Computed values

## Hf<sub>3</sub>C<sub>2</sub>As (P6<sub>3</sub>/mmc)
r2SCAN+rVV10 results
total magnetic moment per atom: 0.00 μB per atom

## orthorhombic Nd<sub>2</sub>NiO<sub>4</sub> (Cmce)
r2SCAN+U results
remark: 4f moments left out
total magnetic moment per atom: 0.00 μB per atom